interstitial-type O defect near the boundary of non-crystalline HfO2 on non-crystalline InGa3Zn2O8 (5.9 Å into the amorphous InGa3Zn2O8 from interface 1, bonded to 1 Ga + 1 O + 1 Zn at charge 0, bonded to 3 Ga at charge -2) was studied in HSE06 (remark: one site in one model; includes a wider rearrangement of the stack; not converged with the cell's size; its depth differs with its charge; this method missed its lab check), where its transition level above valence band of amorphous InGa3Zn2O8 (0/-2) equals 1.80 eV, its transition level below conduction band of amorphous InGa3Zn2O8 (0/-2) equals 1.06 eV, its transition level above valence band of amorphous HfO2 (0/-2) equals 1.42 eV and its transition level below conduction band of amorphous HfO2 (0/-2) equals 4.14 eV.